Task: estimate the TASK on r2SCAN geometries result for BP (F-43m) with Ge replacing 1.56% of the B atoms (6.7×10²⁰ cm⁻³) (periodic dopants in the neutral charge state, lattice vectors of the r2SCAN-relaxed undoped host, spin-orbit effects omitted) (remark: not checked against measurements).
Answer: E<sub>F</sub> relative to the CB edge (undoped host, equal number of excess electrons, jellium countercharge) 0.199 eV